At the r2SCAN level, the (010) facet of orthorhombic calcium nickel phosphide (CaNi₂P₄) in Fddd (6.9 Å thick film) shows a N(E) within ~0.2 eV of EF of 0.373 states/eV per atom.